According to r²SCAN+U fit to orders, Monte Carlo, V3O5 (space group P2_1/c) has a Curie temperature from energy mapping of 159 K.
According to r²SCAN fit to orders, Monte Carlo, Zn3Fe2SiS8 (space group Aem2) (transition: Curie) has a Curie temperature from energy mapping of 385 K.
According to r²SCAN+rVV10 fit to orders, Monte Carlo, CrSCl (space group I4_1/a) has a Curie temperature from energy mapping of 104 K.
According to r²SCAN+U fit to orders, Monte Carlo, Cr2V2O7 (space group P-1) has a Curie temperature from energy mapping of 142 K.